Calculated properties

formula; space group; method; result
KNaAl2S4; P21; HSE06; calculated least direct gap 4.73 eV
ZrMnGe; P-62m; r²SCAN; "largest atomic moment 3.50 μB; magnetisation 0.65 T; size of the spin polarisation at Fermi level 1 %; lead of parallel spins over the best other order 95.9 meV per magnetic atom"
ZrCoRuAl; I-4m2; r²SCAN; "density 7.88 g/cm³; energy above competing phases 22 meV/atom; cohesive energy 5.69 eV/atom; states at Fermi level 0.28 per eV per atom"
Cs3KPd; Pm-3m; PBE; net magnetic moment 0.00 μB per atom
Zr5SnBi2; C2/m; PBE; volume 23.6 Å³ per atom
Hg5Al2Br8; P-1; r²SCAN+D4; formation energy -0.82 eV per atom
CsAgI2; I4/mcm; HSE06; calculated band gap 3.76 eV
Sr3Fe4O7; Cmmm; r²SCAN+U; net magnetic moment 0.00 μB per atom
Sr3Ca2Al6; P-6m2; r²SCAN; formation energy -0.27 eV per atom
LiSrNbS4; I-4; PBE; formation energy -1.34 eV per atom
Ba2Mn3As4; Imm2; r²SCAN; "density 5.59 g/cm³; energy above competing phases 9 meV/atom; cohesive energy 3.78 eV/atom"
SrLaFe2O6; R-3; r²SCAN+U; volume 11.8 Å³ per atom